r²SCAN run on VHfNbC3 (P-3m1) finished: heat of formation = -0.8 eV atom⁻¹
LDA run on ZrTi2AgN (P4/mmm) (remark: doubtful: it includes the strain energy of another functional's geometry) finished: heat of formation = -1.0 eV atom⁻¹
HSE06 run on Hf4NbWAl6 (C2/m) finished: heat of formation = -0.3 eV atom⁻¹
PBEsol run on Al3InNP3 (Cm) finished: heat of formation = -0.5 eV atom⁻¹